Calculated properties

DFT-r2SCAN run on SrGaAlS4 (P4/nbm) finished: shear modulus = 24 GPa, Young's modulus = 61 GPa
r²SCAN+rVV10 run on PbZr4Se8 (R-3m) finished: shear modulus = 26 GPa, Young's modulus = 65 GPa
DFT-r2SCAN run on Ag18CuN6Se5O18 (P3) finished: shear modulus = 12 GPa, Young's modulus = 34 GPa
r²SCAN+rVV10 run on Sr2NiGa (R3m) finished: shear modulus = 6 GPa, Young's modulus = 18 GPa